Calculated properties

formula	space group	functional	computed band-gap energy [eV]	observed
BiMg2GaO6	R3	r2SCAN	2.16	-
zircon (O4SiZr)	-	PBE0	7.27	band gap 6.5 eV (body-centred tetragonal, approximate)
Ir2O8Sr3	P-62c, No. 190	HSE06	2.27	-
CoSiV	P-62m, No. 189	r2SCAN	0.00	-
cassiterite (O2Sn)	-	HSE06	2.82	band gap 3.47 eV (298 K)
AsP7	R3, No. 146	HSE06	1.76	-
CdIn2P4Pb	I-4, No. 82	HSE06	0.54	-
MnNbTe	F-43m	r2SCAN+rVV10	0.29	-
SZn	Pnma, No. 62	r2SCAN+D4	2.85	SZn (phase not stated): band gap 3.7 eV (0 K)
CCsO4Sc	P-62m, No. 189	HSE06	5.22	-
AsGeTe3	R-3, No. 148	HSE06	1.52	-
CMoN2Ta2	P3m1, No. 156	PBEsol	0.00	-